Calculated properties

[DFT-PBEsol] Ni2GeSi [Pmm2], (110) surface plane, 6.9 Å thick layer (remark: doubtful: it includes the strain energy of another functional's geometry): surface formation energy = 1.2 J/m2
[DFT-PBEsol] Al2PSb [R3m], (11-20) surface plane, 10.3 Å thick layer: surface formation energy = 0.6 J/m2
[DFT-PBE] BiSb [R3m], (11-20) surface plane, 6.7 Å thick layer: ionization potential = 4.5 eV
[DFT (LDA)] FeCoNi [C2/m], (100) surface plane, 11.9 Å thick layer (remark: doubtful): DOS within ~0.2 eV of E_F = 1.507 states/eV per atom, spin polarisation near the Fermi level = 3.84 %
[DFT-PBE] Ta2O5, (010) film, about 13 Å thick, with Se for the outermost O: WF = 4.3 eV
[DFT-PBEsol] ZrV2C3 [Immm]: volume per atom = 10 Å³ per atom
[DFT-r2SCAN] hexagonal WSi2 [P6222]: lattice parameter a = 4.579 Å, cell length c = 6.611 Å; vs experiment: a = 4.614, c = 6.414 Å (hexagonal)
[DFT-r2SCAN] CsAgF3 [I4/mcm], substitutional barium on the cesium site, substituted fraction x = 1/6: substitution energy E_sub = -4.2 eV